CoZnO3 (R-3) was studied in DFT (PBEsol), where its calculated maximum gap around the Fermi energy equals 0.549 eV and its calculated HOMO-LUMO gap equals 0.000 eV.